Calculated properties

1. wurtzite GaN (P63mc): revPBE calculated band-gap energy 1.84 eV; vs expt.: band gap = 3.39 eV (300 K)
2. cubic rubidium magnesium trifluoride: rSCAN mean atomic volume 13.3 Å3/atom
3. tetragonal lithium scandium oxide (P4$_{1}$2$_{1}$2): DFT-PBEsol mean atomic volume 12.7 Å3/atom
4. hexagonal vanadium(II) selenide (P6$_{3}$mc): DFT-PBE calculated band-gap energy 0.00 eV
5. tetragonal ordered W$_{0.5}$Mo$_{0.5}$O$_{3}$ (P4mm), pressure: 9 GPa: DFT-PBEsol mean atomic volume 13.3 Å3/atom
6. hexagonal BiAlO$_{3}$ (P6$_{3}$/mmc): PET-OMat-S (machine-learned potential) mean atomic volume 13.1 Å3/atom
7. trigonal ordered Hg$_{0.5}$Zn$_{0.5}$S$_{0.5}$Te$_{0.5}$ (P3m1), +0.75% equibiaxial strain in (0001): Stillinger-Weber (force field) mean atomic volume 26.9 Å3/atom
8. rhombohedral ordered Ga$_{0.6}$Al$_{0.4}$N (R3m), +0.75% equibiaxial strain in (0001): DFT-PBEsol mean atomic volume 11.1 Å3/atom